First-principles data

- Fr<sub>2</sub>MoCuI<sub>6</sub> (space group Fm-3m, #225): r²SCAN (remark: not the ground state; without LO-TO splitting) highest optical phonon frequency at Γ 161 cm-1
- CuAgZnSnS<sub>4</sub> (space group I-4, #82): r²SCAN (remark: without LO-TO splitting) highest optical phonon frequency at Γ 335 cm-1
- D022 VNi<sub>3</sub> (space group I4/mmm, #139): HSE (remark: without LO-TO splitting) highest optical phonon frequency at Γ 286 cm-1
- MgCrO<sub>2</sub> (space group P4/mmm, #123): SOGGA (remark: not the ground state; without LO-TO splitting) highest optical phonon frequency at Γ 451 cm-1
- YGaO3 (space group R-3c): GGA-PBEsol (remark: without LO-TO splitting) highest optical phonon frequency at Γ 706 cm-1
- Mg<sub>2</sub>AgInSe<sub>4</sub> (space group I-42m, #121), P = 2 GPa: r²SCAN (remark: without LO-TO splitting) highest optical phonon frequency at Γ 297 cm-1
- Hf<sub>2</sub>RuZn (space group Fm-3m, #225): LDA (remark: without LO-TO splitting) highest optical phonon frequency at Γ 180 cm-1
- Ca<sub>4</sub>RuN<sub>4</sub> (space group P-1, #2): PET-OMat-S (machine-learned potential) (remark: without LO-TO splitting) highest optical phonon frequency at Γ 707 cm-1
- Hg<sub>7</sub>Se<sub>5</sub>Te<sub>2</sub> (space group R-3m, #166): r²SCAN (remark: without LO-TO splitting) highest optical phonon frequency at Γ 135 cm-1
- NbPt<sub>2</sub>S<sub>6</sub> (space group C2/m, #12): r2SCAN+rVV10 (remark: without LO-TO splitting) highest optical phonon frequency at Γ 357 cm-1
- L12 Pt<sub>3</sub>In (space group Pm-3m, #221): vdW-DF3-opt1 (remark: without LO-TO splitting) highest optical phonon frequency at Γ 181 cm-1
- CsAcTeSe (space group R3m): r2SCAN+D4 (remark: without LO-TO splitting) highest optical phonon frequency at Γ 133 cm-1